Calculated properties

Formula	System	Functional	Remark	Result
methylated a-SiO2 slab modeling SiOCH, bearing 2.8 Si-CH3 groups and 1.4 OH groups per nm²	reaction CF3COOH → C2HO2F3(CH3)* (in which the surface's Si-C bond parts, with what it took from the surface in brackets), simulation cell cross-section 1.45 nm²	HSE06-D3(BJ)//r2SCAN+rVV10	r2SCAN+rVV10 missed its lab check on barriers; one patch of a glass that a learned potential made; the slab may have a lower form	activation energy E_a referenced to the adsorbed state 2.88 eV; ΔE_TS (vs. separated reactants) 2.08 eV
OH/H-terminated Si(100)-(2×1), one of each per dimer, with all OH groups on the same side of the dimer row	reaction O-H* + MoO2Cl2 → O-MoO2Cl* + HCl (first ligand exchange), periodic surface cell, 1.18 nm²	HSE06-D3(BJ)//r2SCAN+rVV10 with a CCSD(T) cluster correction	r2SCAN+rVV10 missed its lab check on barriers	E_a (relative to the adsorbed state) 0.70 eV; reverse activation barrier measured from the adsorbed final state 0.19 eV; energetic span of the reaction path, desorption included (largest rise from any state to a later one) 0.70 eV
bare Si(001)-2×1 capped with three atomic layers of Ge	reaction PH3(g) → PH2* + H* (dissociative adsorption) at the two atoms of one dimer (bare Ge and bare Ge), periodic surface cell, 2.36 nm²	HSE06-D3(BJ)//r2SCAN+rVV10	r2SCAN+rVV10 missed its lab check on barriers	E_a (relative to the adsorbed state) 1.08 eV; relative energy of the transition state (zero = separated reactants) -0.10 eV; reverse activation barrier E_a(rev) 1.50 eV